First-principles data

formula & space group & theory & result \\
\hline
Ta2Nb2Mo3 & R-3m & r²SCAN & mean Bader basin volume (Ta) 16.8 Å³; mean Bader basin volume (Nb) 15.6 Å³; mean Bader basin volume (Mo) 17.7 Å³ \\
PtRuMn6 & P4/mmm, tetragonal & r²SCAN & mean Bader basin volume (Mn) 12.1 Å³; mean Bader basin volume (Ru) 18.8 Å³; mean Bader basin volume (Pt) 21.6 Å³ \\
Ga2Au2Ca5 & Cmce, orthorhombic & r²SCAN & mean Bader basin volume (Ca) 15.7 Å³; mean Bader basin volume (Au) 43.6 Å³; mean Bader basin volume (Ga) 38.9 Å³ \\
In2PbTl2Br6 & C2/m, monoclinic & r2SCAN+rVV10 & mean Bader basin volume (Tl) 32.4 Å³; mean Bader basin volume (Pb) 25.2 Å³; mean Bader basin volume (In) 31.7 Å³; mean Bader basin volume (Br) 39.0 Å³ \\
Sr2Au3Ga & Fmmm & r²SCAN & mean Bader basin volume (Sr) 19.2 Å³; mean Bader basin volume (Au) 30.7 Å³; mean Bader basin volume (Ga) 21.8 Å³ \\
CuBa2Si & Amm2, orthorhombic & r²SCAN & mean Bader basin volume (Ba) 32.5 Å³; mean Bader basin volume (Cu) 25.8 Å³; mean Bader basin volume (Si) 33.3 Å³ \\
Ga2GeSe6 & C2/c, monoclinic & r2SCAN+rVV10 & mean Bader basin volume (Ga) 14.7 Å³; mean Bader basin volume (Ge) 16.4 Å³; mean Bader basin volume (Se) 34.6 Å³ \\
CoRa2B6O12 & R-3, rhombohedral & r2SCAN+U & mean Bader basin volume (Ra) 26.8 Å³; mean Bader basin volume (Co) 9.6 Å³; mean Bader basin volume (B) 1.6 Å³; mean Bader basin volume (O) 14.8 Å³ \\
rhombohedral CsGeCl3 & R3m & r2SCAN+rVV10 & mean Bader basin volume (Cs) 39.7 Å³; mean Bader basin volume (Ge) 16.9 Å³; mean Bader basin volume (Cl) 32.4 Å³ \\
Ag2LiNaCl6 & C2/c, monoclinic & r2SCAN+rVV10 & mean Bader basin volume (Na) 8.4 Å³; mean Bader basin volume (Li) 3.6 Å³; mean Bader basin volume (Ag) 19.6 Å³; mean Bader basin volume (Cl) 30.7 Å³ \\
V4P3 & C2/m, monoclinic & r²SCAN & mean Bader basin volume (V) 9.9 Å³; mean Bader basin volume (P) 18.0 Å³ \\
NiCa2PoO6 & P2_1/c, monoclinic & r2SCAN+U & mean Bader basin volume (Ca) 11.5 Å³; mean Bader basin volume (Ni) 8.8 Å³; mean Bader basin volume (Po) 11.6 Å³; mean Bader basin volume (O) 13.3 Å³ \\
Ca2Ag4Zn5 & Fmmm & r²SCAN & mean Bader basin volume (Ca) 14.8 Å³; mean Bader basin volume (Ag) 22.9 Å³; mean Bader basin volume (Zn) 18.7 Å³ \\
Y2TeO6 & P321 & r²SCAN & mean Bader basin volume (Y) 12.8 Å³; mean Bader basin volume (Te) 8.3 Å³; mean Bader basin volume (O) 14.9 Å³ \\
In2Pd5Mg & I4/mmm, tetragonal & r²SCAN & mean Bader basin volume (Mg) 5.7 Å³; mean Bader basin volume (Pd) 18.8 Å³; mean Bader basin volume (In) 15.7 Å³ \\
Sr3Ni2Rh7 & R-3m & r²SCAN & mean Bader basin volume (Sr) 16.6 Å³; mean Bader basin volume (Ni) 12.6 Å³; mean Bader basin volume (Rh) 19.5 Å³ \\